Computed values

Within r²SCAN+rVV10, one Ne atom on free-standing graphene with a six-atom hole (one ring) (in its physisorption well) is found to have a distance from the midplane of the sheet of 1.88 angstrom, a distance to the defect center projected onto the sheet plane of 0.02 angstrom, an AIM atomic charge q(Ne) of -0.02 e, a shortest distance between the guest Ne and the C atoms of the sheet of 3.46 angstrom, a largest atomic shift in the 2D host lattice of 0.01 angstrom and a M_tot (spin) of 0.00 μB.